First-principles data

crystal; symmetry; case; theory; energy of substitution [eV]
KInGe2O6; C2/c; S dopant on an O site (site 2 of 3), substituted fraction x = 1/24; r2SCAN+D3(BJ)-ATM; 3.1